Simulation summary

With r2SCAN+rVV10, we obtain for cesium magnesium cobalt selenide (Cs₂MgCo₂Se₄) (P4₂/nnm) a largest atomic moment of 2.32 μB, a magnetisation of 0.00 T and a lead of parallel spins over the best other order of -93 meV per magnetic atom. With HSE06 hybrid DFT, we obtain for TlWF6 (R-3m) a volume of 18.4 Å³/atom. Calculations on sodium magnesium sulfide (Na₆MgS₄) (P6₃mc) (compare: mixture) with RPBE yield a volume in RPBE of 23.78 Å³ per atom and a formation energy in RPBE of -1.119 eV per atom. With r2SCAN meta-GGA, we obtain for intermetallic ScZnAl (P4₁22) a formation energy of -0.47 eV/atom.